{"formula": "Ba5In", "sg": "P4/mmm", "xc": "r²SCAN", "energy of formation [eV/atom]": -0.17}
{"formula": "orthorhombic VHf2NbC4", "sg": "Pmmm", "xc": "MACE-MPA-0 (machine-learned potential)", "energy of formation [eV/atom]": -0.69}
{"formula": "hexagonal Rb2AgAuSe2", "sg": "P-6m2", "xc": "mBEEF", "energy of formation [eV/atom]": -0.79}
{"formula": "orthorhombic NbV2Si", "sg": "Ama2", "xc": "PET-OMat-S (machine-learned potential)", "energy of formation [eV/atom]": -0.36}